Calculated properties

compound & system & method & remark & NQCC C_Q for ¹⁷O [MHz] \\
\hline
amorphous InGaZnO$_{4}$ generated with a cooling rate of 3 K/ps & O atom (bonded to 1 In and 2 Zn; 3.77 Å from the defect) at an O vacancy (charge 0; the missing O was bonded to 1 In, 1 Ga and 2 Zn; nearest metals Zn at 1.7 Å, Ga at 1.8 Å, Zn at 2.3 Å, In at 2.4 Å and Zn at 2.9 Å) & LAK on r2SCAN geometries & such values missed their lab check; a learned potential made the glass & 3.24 \\